| Formula | Case | Functional | Remark | ¹⁷O quadrupolar coupling constant C_Q [MHz] |
|---|---|---|---|---|
| amorphous InGaZnO4 quenched at 270 K/ps | O atom (bonded to 1 In and 2 Ga; 2.64 Å from the defect) at an O vacancy holding one H (charge -1; as H on metal; the missing O was bonded to 2 In and 2 Ga; nearest metals Ga at 2.1 Å, In at 2.4 Å, Ga at 2.4 Å, In at 2.8 Å and In at 3.2 Å) | LAK on r²SCAN geometries | such values missed their lab check; a learned potential made the glass; it may ionize in a larger cell; metals trap two of the electrons, and in HSE06 such forms are almost never as stable as charge +1; includes a lasting rearrangement of the glass | 4.74 |